Crystal & Symmetry & Case & Method & Remark & Fermi contact hyperfine coupling a_iso of ¹⁷O [MHz] & ¹⁷O dipolar hyperfine coupling T (A∥ = a_iso + 2T) [MHz] & ¹⁷O CQ [MHz] & Integrated spin magnetization in the atom's Voronoi volume [electrons] \\
\hline
alpha-quartz SiO2 & P3221 & arsenic–arsenic complex (As_Si–As_Si), charge +1, spin 1/2, about C1 symmetry, nucleus: O with 1 Si at 1.66 Å and 1 As at 1.68 Å, 4.41 Å from the atom with the most spin & PBEsol on HSE06 geometries & this charge is never the stable one & -9.17 & -3.28 & -7.97 & 0.019 \\